First-principles data

| Crystal | Space group | System | Theory | Remark | Result |
|---|---|---|---|---|---|
| Ti₂Sn₃Se₁₀ | P1̄, triclinic | - | MS-PBEl | - | mean density of states in a window of roughly ±0.4 eV centred on EF 0.350 states/eV per atom |
| Cd3ZnTe4 | Pm | neutral Cd vacancy (site 1 of 3), 32-atom cell | CAM-B3LYP | doubtful: differences from other cells or methods may come from unequal k-meshes, smearings or other settings | calculated widest band gap in the vicinity of the Fermi level 2.135 eV; calculated electronic gap between occupied and empty levels 2.135 eV; cell spin magnetic moment 2 Bohr magnetons; highest spin magnetic moment among all atomic sites 0.322 Bohr magnetons |
| ordered Cd₀.₈Zn₀.₂Se₀.₆S₀.₄ | C2, monoclinic | - | DFT-PBEsol | - | atomic volume 26 Å³/atom |
| Y₃Ge₂Si₂ (001) surface | C2/m, monoclinic | 6.7 Å thick film | DFT-r2SCAN | - | average distance from each atom to its closest neighbor 2.628 Å; film thickness t from the outermost nuclear positions 4.785 Å; shortest interatomic distance 2.395 Å |
| VRu3 | - | (111) film, about 9 Å thick, with Ir for the outermost Ru | DFT-HSE06 | doubtful | mean density of states in a window of roughly ±0.2 eV centred on EF 0.722 states/eV per atom |
| PtSbSe | P3m1 | (11-20) surface, 3.9 Å film | DFT-r2SCAN | - | electron work function 4.9 eV |
| Ti₂Sn₃SSe₉ | P1, triclinic | point defect P_Se (site 6 of 9), 1/18 substitution | rVV10 | - | substitution energy 1.4 eV |
| In4Se3S | Pm | - | MACE-MPA-0+D3(BJ) (machine-learned potential) | - | formation energy -0.5 eV atom⁻¹ |
| TaRu₂Ge (100) surface | I4/mmm, tetragonal | 8.3 Å thick film | r2SCAN+SOC | - | electron work function 4.5 eV |
| AgPd₂Bi | P4/mmm, tetragonal | - | PET-MAD-S 1.6 (machine-learned potential) | - | atomic volume 19 Å³/atom |
| VCrIr₆ | P6̄m2, hexagonal | neutral vanadium-on-iridium antisite (site 1 of 2), 24-atom supercell | DFT-PBEsol | - | mean density of states in a window of roughly ±0.4 eV centred on EF 0.717 states/eV per atom |
| half-Heusler MgPdSb (110) surface | - | 6.6 Å thick film | DFT-PBEsol | - | electron work function 4.4 eV |